Within r2SCAN+rVV10 + harmonic transition-state theory on rescaled rev-vdW-DF2 geometries and vibrations, F out-diffusion at the Co/Si-terminated CoSi2(110) surface (4.9 at./nm² of adsorbed F (4 per simulation cell), weakest-bound atom migrating from the deeper (2.15–4.3 Å) to the shallower (≤ 2.15 Å) subsurface region, most stable site in each, others as surface spectators) (remark: not checked against measurements; metastable, as a structure with another adatom moved lies lower) is found to have a log₁₀(k/s⁻¹) at 200 °C of 3.1, a log₁₀(k/s⁻¹) at 300 °C of 4.8 and a log₁₀(k/s⁻¹) at 400 °C of 6.0.
Within HSE06, Pt on Si's site next to S on Si's site in diamond cubic Si [Fd-3m] (in its lowest form at each charge) is found to have a lowest principal value of the defect elastic dipole, q = +1, Fermi energy at the valence-band maximum (expansion positive) of -11.0 eV, an elastic dipole tensor, middle principal component, q = +1, E_F at VBM, positive if the defect expands the lattice of -3.3 eV and a largest principal elastic dipole component, q = +1, Fermi level referenced to and set at the VBM (positive sign for lattice dilation) of 6.4 eV.
Within ωB97M-V//ωB97X-D3(BJ), the product complex of the gas-phase ligand exchange Ni(acac)2 + Al(CH3)3 → Ni(acac)(CH3) + Al(acac)(CH3)2 (triplet; acac: acetylacetonate) (remark: not checked against measurements; a ground state's spin is unsure) is found to have an enthalpy at 298 K with respect to the infinitely separated reactants of -135.1 kJ/mol.
Within r²SCAN, an In atom (bonded to 5 O; to 6 O without the defect; 2.30 Å from the defect) at an O vacancy (charge +2; the missing O was bonded to 1 In and 2 Ga; nearest metals Ga at 2.2 Å, In at 2.3 Å, Ga at 2.7 Å, Ga at 2.9 Å and Ga at 3.3 Å) in amorphous In-Ga oxide (In:Ga = 1:5) (remark: such values missed their lab check, which had only other elements; a learned potential made the glass) is found to have a QCC C_Q for In-115 of 207 MHz and a η_Q of 0.45.
Within r²SCAN, an In atom (bonded to 5 O and 1 H; to 6 O without the defect; 2.04 Å from the defect) at an O vacancy holding two H (charge +2; as one H on metal and a hydroxyl; the missing O was bonded to 1 In, 1 Ga and 1 Zn; nearest metals Ga at 2.0 Å, In at 2.2 Å, Zn at 2.2 Å, Ga at 3.2 Å and Ga at 3.8 Å) in amorphous In-Ga-Zn oxide (In:Ga:Zn = 1:4:1) (remark: not checked against measurements; a learned potential made the glass; without the cell's charged background, about 0.2 eV higher per unit of positive charge; with the core hole its sign may differ) is found to have an In 1s binding energy shift without final-state effects, relative to the In average in the defect-free film of 0.64 eV and an initial-state indium 1s core-electron binding energy minus that of the same atom without the defect of 0.63 eV.
the reaction Al(CH3)2Cl* → Al(CH3)Cl* + CH3* on Al/Sc-terminated Al3Sc(111) precovered with 2.5 (MeCp) per nm² (slab area 2.03 × 10⁻¹⁴ cm² per cell) was studied in harmonic transition-state theory on r2SCAN+rVV10//rev-vdW-DF2 (remark: the same calculation in rev-vdW-DF2 missed its lab check on clean surfaces' barriers; the surface itself rearranges; the layer rearranges into a higher form than its reference, and a lower one may exist; may include a further rebuilding of the surface; any barrier to entering the layer is left out; may be too fast, as any rise to the separated fragments isn't counted), where its log10 of the reactive sticking coefficient at 300 °C, neglecting site blocking by the layer equals -2.7.
Within PBEsol on HSE06 geometries, Ir_Hf in monoclinic hafnium oxide [P21/c] (charge 0, spin 1/2, about C1 symmetry, nucleus: Hf with 7 O at 2.05 to 2.29 Å, 3.35 Å from the atom with the most spin) (remark: hardly checked against measurements for such a metal; the isotropic part lacks core polarization) is found to have an A_iso(¹⁷⁷Hf) of 13.8 MHz and an axial part (A∥ − A_iso)/2 of the ¹⁷⁷Hf hyperfine tensor of 0.92 MHz.
Co2 adsorbed on NH2-terminated α-cristobalite SiO2(101) with 4.9 groups per nm² (not reacted with the substrate) was studied in PBEsol (remark: the same calculation in r2SCAN+rVV10 missed its lab check; may include a change of the surface itself; rests on an intact structure that is metastable against reacting with the surface; the surface is metastable, as it has a lower form), where its energy of the non-flat (heaped or upright) geometry referenced to the flat-lying geometry equals -0.57 eV.
Within harmonic transition-state theory on rev-vdW-DF2, CH2C(O)CHCCCH(a) → CH2C(O)CHCC(a) + CH(a) on the rhodium (100) surface (remark: this method missed its lab check on barriers) is found to have a decadic logarithm of the forward rate coefficient in s⁻¹ at 200 °C of 4.7, a decadic logarithm of the forward rate coefficient in s⁻¹ at 300 °C of 6.1, a decadic logarithm of the forward rate coefficient in s⁻¹ at 400 °C of 7.1 and a log10 of the reverse rate coefficient in s⁻¹ per surface site at 300 °C, for unit coverages of the reacting species of -0.3.
the reaction CH4* → CH3* + H* on Si-terminated MnP-type RhSi(011) (axes b < a < c) precovered with 8.8 CH3 per nm² (slab area 1.58 × 10⁻¹⁴ cm² per cell) was studied in RPBE//rev-vdW-DF2 (remark: the layer rearranges into a lower form than its reference; the layer has a lower arrangement that the search missed; the barrier may be too high, as the path starts above the reactants' lowest state; counts from the reactant's rearranged layer; the top may be too high, as its layer is in a higher form than the reactant's; the search may have missed a lower arrangement of the layer; the barrier may be too low, as DFT didn't follow the whole path), where its energy barrier for the surface reaction from the adsorbed initial state equals 2.70 eV.
Within PW6B95-D3(BJ)//ωB97X-D3(BJ), the reaction of SiF2(NH2)2 with NH3 to form SiF(NH2)3 and HF in the gas phase is found to have a 298 K reaction enthalpy of 92.0 kJ/mol.
Within PBE0-D3(BJ)//ωB97X-D3(BJ), the reactant complex of the gas-phase reaction HfCp2Cl2 + Si(NH2)4 → Hf(NHSi(NH2)3)Cp2Cl + HCl (singlet; second reactant: a molecular model of an amino group; surface modeled: silicon nitride) (remark: not checked against measurements) is found to have an enthalpy at 298 K with respect to the infinitely separated reactants of -29.0 kJ/mol.
Within r2SCAN molecular dynamics, a recoiling Ga atom in GaN [P63mc] (wurtzite structure, bonded to 4 N, 192-atom cell at 0 K, kicked along [-0.52 1 -0.48 0.13], 41° from pointing at a bonded neighbour, on a line that passes 0.5 Å from the Ga atom 3.2 Å ahead, one trajectory after a recoil of 46.9 eV) is found to have a PKA kinetic energy at t = 652.46 fs of 0.23 eV.
the cleavage of the Si–O bond by aqueous HF2⁻ in the Si(OH)3-OSiH3 cluster model of SiO2 (microsolvated by 6 extra waters, 1 mol/L etchant, associative route) was studied in ωB97M-V/SMD//B3LYP-D4 (remark: this method missed its lab check), where its gas-phase electronic component of the free-energy barrier at 25 °C equals -37.2 kJ/mol, its continuum solvation term of the activation Gibbs energy ΔG‡ at 25 °C equals 25.7 kJ/mol, its zero-point vibrational energy (ZPVE) contribution to the Gibbs energy of activation at 25 °C equals 10.9 kJ/mol, its thermal enthalpy contribution to ΔG‡ at 25 °C equals -2.8 kJ/mol and its contribution of the entropy of activation to ΔG‡ at 25 °C (−TΔS‡) equals 59.5 kJ/mol.
Within r²SCAN, an O atom (bonded to 2 Ga and 1 Zn; 2.71 Å from the defect) at an O vacancy holding two H (charge +2; as one H on metal and a hydroxyl; the missing O was bonded to 1 Ga and 3 Zn; nearest metals Ga at 1.7 Å, Zn at 2.1 Å, Zn at 2.3 Å, Zn at 2.9 Å and Ga at 3.4 Å) in amorphous oxide of Ga and Zn in the atomic ratio 1:2 (remark: such values missed their lab check; a learned potential made the glass) is found to have a ¹⁷O C_Q of 5.41 MHz and a η_Q of 0.34.
Within rev-vdW-DF2 with spin-orbit coupling, a 6-layer stack of BN in Ab Bc Ca Ab Bc Ab stacking (sites lettered from the bottom, anions in capitals) (remark: not checked against measurements) is found to have a V_2 − V_1 (mean electrostatic potential at each layer's atoms, layers numbered from the bottom) of 162.9 mV, a V_3 − V_2 (mean electrostatic potential at each layer's atoms, layers numbered from the bottom) of 143.2 mV, a V_4 − V_3 (mean electrostatic potential at each layer's atoms, layers numbered from the bottom) of 142.0 mV, a V_5 − V_4 (mean electrostatic potential at each layer's atoms, layers numbered from the bottom) of 134.0 mV and a V_6 − V_5 (mean electrostatic potential at each layer's atoms, layers numbered from the bottom) of -157.1 mV.